DFT results

| crystal | symmetry | system | method | remark | result | measured |
|---|---|---|---|---|---|---|
| Cd3Hg3SSe5 | Cm | - | GW (G0W0@r²SCAN) | - | computed band-gap energy 0.43 eV | - |
| monoclinic V2Zr2B3 | No. 12 | - | PET-OMAD-S (machine-learned potential) | without LO-TO splitting | maximum zone-center phonon frequency (no LO-TO splitting) 616 cm⁻¹ | - |
| monoclinic SnZnCuAgSe4 | No. 5 | chemically ordered, I-4 | HSE06 | - | a-axis lattice constant 8.296 Å; lattice parameter b 11.63 Å; lattice parameter c 5.865 Å; crystallographic density D_x 5.574 g/cm3; ⟨d_NN⟩ 2.501 Å | - |
| monoclinic SnGe2Br6 | No. 12 | - | r²SCAN+rVV10 | - | median photon energy hν for optical transitions 5.244 eV | - |
| Pt5Pd2Zn | I4/mmm | - | PBEsol+DMFT | - | max. long-lived d moment (PM state) 0.045 Bohr magnetons; largest instantaneous d-electron local moment 0.732 Bohr magnetons; quasiparticle mass renormalization 1.027 | - |
| ZnPo | Fm-3m | - | PET-MAD-S 1.6 (machine-learned potential) | without LO-TO splitting | maximum zone-center phonon frequency (no LO-TO splitting) 60 cm⁻¹ | - |
| orthorhombic Ta3Al | No. 71 | - | r2SCAN | - | computed band-gap energy 0.00 eV | Ta3Al (phase not stated): band gap 0 eV (metallic, no gap) |
| NiAg6 | I4/mmm | - | r2SCAN | doubtful: the average over energy may be far from the value at the Fermi level itself, and can even change the other way | density of states within about 0.2 eV of the Fermi energy 0.399 states/eV per atom | - |
| orthorhombic Mg3TeSe2 | No. 71 | (010) in-plane biaxial strain of +1% | WC | - | computed E_g (direct) 0.853 eV | - |
| tetragonal Hf2CaSrO6 | No. 123 | - | r2SCAN | - | a-axis lattice constant 4.087 Å; lattice parameter c 8.173 Å; crystallographic density D_x 7.062 g/cm3; ⟨d_NN⟩ 2.207 Å | - |
| cubic GaNiAuTi | No. 216 | - | PBEsol | - | heat of formation -0.40 eV atom⁻¹ | - |
| K6Na6BiSb3 | Cm | - | r²SCAN0 | - | computed band-gap energy 1.52 eV | - |
| tetragonal Cd3Fe4Ge | No. 123 | - | r2SCAN | doubtful: it relaxed to a cell whose proportions differ from the given one's by over 8% | mean atomic volume 15.5 Å³ per atom | - |
| hexagonal PdGdGe | No. 189 | - | MACE-MPA-0 (machine-learned potential) | - | incompressibility 88 GPa | - |
| Nb2WMo4 | Fmm2 | at 2 GPa | LDA | - | density of states within about 0.2 eV of the Fermi energy 0.556 states/eV per atom | - |
| manganese aluminum boride MAB phase | No. 65 | (100) in-plane biaxial strain of -1.2% | HISS | doubtful | energy difference ΔE with respect to the unstrained lattice 3.520 meV/atom; average in-plane normal stress (+ tensile, − compressive) -4.547 GPa | - |
| orthorhombic Ti2MgO4 | No. 63 | (001) in-plane biaxial strain of +1.5% | PBEsol+DMFT | - | max. long-lived d moment (PM state) 0.227 Bohr magnetons; largest instantaneous d-electron local moment 1.340 Bohr magnetons; quasiparticle mass renormalization 1.468 | - |
| cubic titanium diselenide (TiSe2) | No. 205 | - | GFN1-xTB (tight binding) | - | incompressibility 76 GPa | - |
| trigonal Nb2TiPtS8 | No. 156 | - | optB88-vdW | - | computed band-gap energy 0.00 eV | - |
| monoclinic SnHgPb2Se2S2 | No. 6 | - | HSE06 | doubtful: it includes the strain energy of another functional's geometry | heat of formation -0.37 eV atom⁻¹ | - |
| Hf2FeIr3 | Cmmm | +1.5% uniaxial strain along [001], other dimensions held | PBEsol | - | net magnetization 0.34 μB per atom | - |
| trigonal Al6Cu3Co | No. 156 | - | WC | - | density of states within about 0.2 eV of the Fermi energy 0.191 states/eV per atom | - |
| trigonal Zn8S5Se2Te | No. 156 | (0001) in-plane biaxial strain of +1.5% | r2SCAN | - | onset of the high-absorption region (α ≥ 10/μm) 3.445 eV; optical reflectance for 589 nm light 20.98 %; n(589 nm) 2.689; optical extinction coefficient at a wavelength of 589 nm 0.044; n(193 nm) 2.257; optical extinction coefficient at a wavelength of 193 nm 2.182 | - |
| tetragonal HgCu2SiS4 | No. 121 | P = 4 GPa | PBEsol | - | mean atomic volume 18.0 Å³ per atom | - |